We ran r2SCAN meta-GGA on CaAgVO4 [Cmcm] and found that its formation energy is -2.41 eV per atom.